DFT results

rev-vdW-DF2 gives the band of the bend of OH bonded to Si (mixed with the Si-O stretch of OH bonded to Si; motion of the slab's own bonds; the lower in wavenumber of 2 such; 4 modes per cell) at the reacting site before the step O-MoOCl3* + NH3 → O-MoOCl2(NH2)* + HCl (earlier: MoOCl4 binds at O-H and loses Cl as HCl) on alpha-cristobalite SiO$_{2}$ (101) surface carrying 4.9 × 10¹⁴ single silanols/cm² (simulation cell of 1.6 nm²) (remark: such values missed their lab check in r2SCAN+rVV10) a harmonic band position averaged over modes with intensities as weights of 872 cm^-1. rev-vdW-DF2 gives the band of the O-H stretch of hydrogen-bonded OH bonded to Hf (one mode per cell) at the reacting site before the step O-H* + MoO2Cl2 → O-MoO2Cl* + HCl on OH-terminated amorphous HfO$_{2}$ (6.7 OH nm⁻²) (simulation cell of 1.2 nm²) (remark: such values missed their lab check in r2SCAN+rVV10; one small patch, and a learned potential made the glass) a wave number (harmonic) of 3514 cm^-1. r²SCAN+rVV10 gives the band of the N-H stretch of hydrogen-bonded NH bonded to Mo and Si (one mode per cell) at the reacting site after the step N-H* + Mo(NtBu)2(NMe2)2 → N-Mo(NtBu)2(NMe2)* + HNMe2 on β-Si$_{3}$N$_{4}$(0001) with NH$_{2}$ and NH coverages of 6.0 and 6.0 nm⁻² (simulation cell of 1.5 nm²) (remark: such values missed their lab check in r2SCAN+rVV10; the product may have lower forms) a wave number (harmonic) of 3341 cm^-1 and a harmonic wavenumber ν̃ of the deuterated analogue (D instead of H) of 2439 cm^-1. PBEsol predicts that the band of the Mo-F stretch of F bonded to Mo (mixed with the Al-O stretch of OH bonded to two Al; the lower in wavenumber of 2 such; one mode per cell) at the reacting site before the step O-H* + O-MoF5* → (O)2MoF4* + HF (earlier: MoF6 binds at O-H and loses F as HF) on hydroxylated α-Al$_{2}$O$_{3}$(0001) surface with 15.3 bridging OH groups per nm² (simulation cell of 1.4 nm²) (remark: such values missed their lab check in r2SCAN+rVV10; less sure, as it couples to atoms that were held) has a wave number (harmonic) of 561 cm^-1. r²SCAN+rVV10 predicts that the band of the symmetric stretch of H bonded to Ru and Si (mixed with the antisymmetric stretch of H bonded to Ru and Si; 2 modes per cell) at the reacting site before the step SiH3* → SiH2* + H* (earlier: SiH4 dissociates at its bond to H) on bare Ru(0001) (1.0 nm² cell) (remark: such values missed their lab check in r2SCAN+rVV10; other bonds also changed, which the equation doesn't show) has a harmonic band position averaged over modes with intensities as weights of 1789 cm^-1 and a harmonic wavenumber ν̃ of the deuterated analogue (D instead of H) of 1271 cm^-1.